Calculations on the elementary step SiH3N(CH3)2* + * → SiH2N(CH3)2* + H* on NiSi2(111) with Si termination with RPBE//rev-vdW-DF2 (remark: the reactant is unbound in this method, so this means little) yield a reaction barrier measured from the adsorbed reactant of 0.32 eV.
With rev-vdW-DF2, we obtain for the elementary step CH3OH* + * → CH2OH* + H* on TaSi2(10-12) with Si termination (remark: this method missed its lab check) a reaction barrier measured from the adsorbed reactant of 1.32 eV and an apparent activation energy relative to the gas-phase reactant of 0.73 eV.
Calculations on the reaction Ir(MeCp)(chd)* → Ir(chd)* + (MeCp)* on Ir(111) precovered with 1.2 (MeCp) per nm² (1.61 nm² cell, chd: 1,3-cyclohexadiene) with optB88-vdW//rev-vdW-DF2 (remark: the same calculation in rev-vdW-DF2 missed its lab check on clean surfaces' barriers; the path may rise further; only an estimate, as no saddle converged) yield a reaction barrier measured from the adsorbed reactant of 1.16 eV.
Calculations on the surface reaction Hf(NH2)Br_ads → Hf(NH2)_ads + Br_ads on HfN(100), Hf/N termination with optB88-vdW//rev-vdW-DF2 (remark: the same calculation in rev-vdW-DF2 missed its lab check; the program warned about an electronic state; the top lies below the separated reactants or products) yield a reaction barrier measured from the adsorbed reactant of 0.92 eV.
Calculations on MoO2Cl2* → MoO2Cl* + Cl* on Si-terminated tetragonal MoSi2(112) with 16.9 preadsorbed Si atoms/nm² (slab area 1.24 × 10⁻¹⁴ cm² per cell) with optB88-vdW//rev-vdW-DF2 (remark: the same calculation in rev-vdW-DF2 missed its lab check on clean surfaces' barriers; the surface itself rearranges; the layer rearranges into a lower form than its reference; the layer has a lower arrangement that the search missed; counts from the reactant's rearranged layer) yield a reaction barrier measured from the adsorbed reactant of 0.33 eV.
Calculations on the splitting of surface-bound SiH into adsorbed hydrogen and silicon atoms on Mo(110) with optB88-vdW//rev-vdW-DF2 (remark: the same calculation in rev-vdW-DF2 missed its lab check) yield a reaction barrier measured from the adsorbed reactant of 0.35 eV.
Calculations on CHCHCHCHCHCHO(a) → CHCHCHCHCHCO(a) + H(a) on the Rh(111) facet with r²SCAN+rVV10//rev-vdW-DF2 (remark: the same calculation in rev-vdW-DF2 missed its lab check; the slab's lower magnetic state isn't used) yield a reaction barrier measured from the adsorbed reactant of 0.45 eV.
With rev-vdW-DF2, we obtain for CH3NH2(a) → CH2NH2(a) + H(a) on the Ru(10-11) facet (remark: this method missed its lab check) a reaction barrier measured from the adsorbed reactant of 0.58 eV and an apparent activation energy relative to the gas-phase reactant of -0.84 eV.